First-principles data

| crystal | space group | theory | result |
|---|---|---|---|
| MgHf2CoIr2Al2 | P-4m2 | r²SCAN | shortest Co–Al distance 2.69 angstrom; shortest Hf–Co distance 2.69 angstrom; shortest Hf–Ir distance 2.69 angstrom; shortest Ir–Al distance 2.69 angstrom; shortest Mg–Al distance 2.77 angstrom |
| RuNi2Hf3 | P4/mmm | r²SCAN | shortest Hf–Ni distance 2.72 angstrom; shortest Hf–Ru distance 2.78 angstrom |
| In2Mg7La3 | R-3m | r²SCAN | shortest Mg–In distance 2.98 angstrom; shortest Mg–Mg distance 3.06 angstrom; shortest La–In distance 3.57 angstrom; shortest La–Mg distance 3.62 angstrom |
| Fe2CoCeO6 | Pnn2 | r2SCAN+U | shortest Fe–O distance 1.93 angstrom; shortest Co–O distance 2.01 angstrom; shortest Ce–O distance 2.17 angstrom |
| Sn3Pd2La3 | Cmcm | r²SCAN | shortest Pd–Sn distance 2.72 angstrom; shortest La–Pd distance 3.30 angstrom; shortest La–Sn distance 3.30 angstrom |
| CuPt2Hf | Pmmn | r²SCAN | shortest Hf–Pt distance 2.73 angstrom; shortest Pt–Cu distance 2.75 angstrom |
| CdNa6I8 | Fm-3m | r2SCAN+rVV10 | shortest Cd–I distance 3.03 angstrom; shortest Na–I distance 3.18 angstrom |
| AlAg5Ca6 | Immm | r²SCAN | shortest Ca–Ag distance 3.14 angstrom; shortest Ca–Al distance 3.20 angstrom |
| YBiMg2O6 | R3 | r²SCAN | shortest Mg–O distance 2.03 angstrom; shortest Bi–O distance 2.10 angstrom; shortest Y–O distance 2.20 angstrom |
| BiRh(SeO3)3 | P212121 | r²SCAN | shortest Se–O distance 1.70 angstrom; shortest Rh–O distance 2.00 angstrom; shortest Bi–O distance 2.19 angstrom |
| La2BaS4 | I-42d | r2SCAN+rVV10 | shortest La–S distance 2.91 angstrom; shortest Ba–S distance 3.09 angstrom |
| Mn4Ca3Ge4 | I-43m | r²SCAN | shortest Mn–Ge distance 2.44 angstrom; shortest Ca–Ge distance 3.17 angstrom |
| MnAg2P2S6 | C2/c | r2SCAN+rVV10 | shortest P–S distance 2.03 angstrom; shortest Ag–S distance 2.47 angstrom; shortest Mn–S distance 2.56 angstrom |
| Ni3Sn | Fm-3m | r²SCAN | shortest Ni–Ni distance 2.54 angstrom; shortest Ni–Sn distance 2.54 angstrom |
| C17H13BrN4O2S | P-1 | r2SCAN+rVV10 | shortest H–N distance 1.01 angstrom; shortest C–H distance 1.08 angstrom; shortest C–O distance 1.22 angstrom; shortest C–N distance 1.31 angstrom; shortest C–C distance 1.38 angstrom; shortest C–S distance 1.73 angstrom |
| Ga6Ir4Y | P-6m2 | r²SCAN | shortest Ir–Ga distance 2.52 angstrom; shortest Y–Ga distance 3.12 angstrom |
| CuCoSc2 | Fm-3m | r²SCAN | shortest Sc–Co distance 2.77 angstrom; shortest Sc–Cu distance 2.77 angstrom |
| Ni4ZrSc2Ge2Si2 | Immm | r²SCAN | shortest Ni–Si distance 2.35 angstrom; shortest Ni–Ge distance 2.42 angstrom; shortest Zr–Ge distance 2.73 angstrom; shortest Sc–Ni distance 2.75 angstrom |
| ScRhCuAl | F-43m | r²SCAN | shortest Rh–Al distance 2.68 angstrom; shortest Sc–Cu distance 2.68 angstrom; shortest Sc–Rh distance 2.68 angstrom |
| Ir5Sc2Si3 | Cmc21 | r²SCAN | shortest Ir–Si distance 2.33 angstrom; shortest Sc–Si distance 2.67 angstrom; shortest Sc–Ir distance 2.80 angstrom |
| LaScMg2 | P4/mmm | r²SCAN | shortest Sc–Mg distance 3.12 angstrom; shortest La–Mg distance 3.48 angstrom |
| Ni2Se2O7 | Cm | r2SCAN+U+rVV10 | shortest Se–O distance 1.60 angstrom; shortest Ni–O distance 2.01 angstrom |
| tin antimonide | Cmcm | r2SCAN+rVV10 | shortest Sn–Sb distance 2.88 angstrom |
| In2Zn2Ag | C2/c | r²SCAN | shortest Zn–Zn distance 2.56 angstrom; shortest Ag–Zn distance 2.73 angstrom; shortest Zn–In distance 2.80 angstrom |
| C28H32N2Si2 | P-1 | r2SCAN+rVV10 | shortest N–H distance 1.01 angstrom; shortest H–C distance 1.08 angstrom; shortest C–C distance 1.22 angstrom; shortest N–C distance 1.38 angstrom; shortest Si–C distance 1.83 angstrom |
| LaAg2In | P63/mmc | r²SCAN | shortest Ag–In distance 2.95 angstrom; shortest La–Ag distance 3.13 angstrom |
| Zn5Ni4Ta | P4/mmm | r²SCAN | shortest Ni–Zn distance 2.46 angstrom; shortest Ta–Zn distance 2.79 angstrom |
| SnBa2Te3 | C2/c | r2SCAN+rVV10 | shortest Sn–Te distance 2.97 angstrom; shortest Ba–Te distance 3.45 angstrom |
| Ir2HfSc2 | P-3m1 | r²SCAN | shortest Hf–Ir distance 2.74 angstrom; shortest Sc–Ir distance 2.79 angstrom |
| Rb2Na2BaSb2 | R-3m | r2SCAN+rVV10 | shortest Na–Sb distance 3.19 angstrom; shortest Na–Ba distance 3.57 angstrom; shortest Rb–Rb distance 3.73 angstrom |
| YSc2Al2 | P4/mbm | r²SCAN | shortest Al–Al distance 2.70 angstrom; shortest Sc–Al distance 2.92 angstrom; shortest Y–Al distance 3.22 angstrom |
| WSr2BaO6 | P21/c | r²SCAN | shortest W–O distance 1.92 angstrom; shortest Sr–O distance 2.47 angstrom; shortest Ba–O distance 2.54 angstrom |